{"compound": "Ti2Pd3AlI2", "space_group": "I-4m2", "method": "DFT (LDA)", "volume [Å^3/atom]": 20.0}
{"compound": "YCu2Lu", "space_group": "Fm-3m", "method": "SevenNet-l3i5 (machine-learned potential)", "volume [Å^3/atom]": 20.2}